Computed values

AgAl2B6 in P6/mmm, no. 191; PET-OMat-S (machine-learned potential); C44: 9.97 GPa; VRH Poisson's ratio: 0.354
S3TeZn4 in Pm, no. 6; rVV10 (remark: doubtful: the cells may differ in a second way, such as a distortion that only some of them made, so their differences needn't come from the stated change); calculated band gap E_g: 0.68 eV
BrILu2S2 in Pmm2, no. 25; rVV10; mean atomic volume: 30.2 Å^3/atom
Zr3PtPd2Al3 in P-62m; GGA-PBEsol; density of states within about 0.2 eV of the Fermi energy: 0.664 states/eV per atom; shear modulus (VRH average): 40.48 GPa; isotropic Young's modulus in the Voigt–Reuss–Hill (VRH) scheme: 111.5 GPa; C11: 212.5 GPa; C12: 89.47 GPa; C13: 150.2 GPa
TiNbSi4 in P-1; HSE; density of states within about 0.4 eV of the Fermi energy: 0.325 states/eV per atom; shear modulus (VRH average): 104.9 GPa; isotropic Young's modulus in the Voigt–Reuss–Hill (VRH) scheme: 257.3 GPa; highest zone-center phonon frequency of the computed cell: 462.6 cm⁻¹; E_mix (ref. NbSi2 and TiSi2, both Cmcm): 4.904 meV atom⁻¹; VRH Poisson's ratio: 0.227
CuMo3 in Pm-3n, no. 223, cell parameters taken from Mo3Al; r²SCAN; calculated band gap E_g: 0.00 eV
Cd2GeSe4 in I-42m, no. 121, +2.4% biaxial (001) strain at constant perpendicular cell length; r²SCAN; calculated band gap E_g: 1.64 eV
Ag5Pt in P4/mmm, no. 123; r²SCAN; mean atomic volume: 16.8 Å^3/atom